{"formula": "amorphous InGaZnO4 (cooled at 270 K/ps)", "case": "Zn atom (bonded to 4 O at 1.92 to 2.14 Å), defect-free, quenched sample 6", "xc": "r2SCAN with semicore states", "remark": "such values missed their lab check; a learned potential made the glass", "⁶⁷Zn quadrupolar coupling constant C_Q [MHz]": 24.0}